First-principles data

With r2SCAN+rVV10, we obtain for TaF5/(2×2)-O/Ru(0001) with a quarter monolayer of hcp-site O (non-dissociative adsorption, θ = 0.99 nm⁻²) a Bader charge on the adsorbate (net, positive for electron loss) of -0.14 e and a ΔWF on adsorption of 0.61 eV.

With rev-vdW-DF2, we obtain for CH2CC adsorbed on the Mo (110) facet a Bader charge on the adsorbate (net) of -1.36 e, an adsorbate-induced work function change, one adsorbate per 1.12 nm² of -0.08 eV and a maximum harmonic vibrational wavenumber of the adsorbate of 3070 1/cm.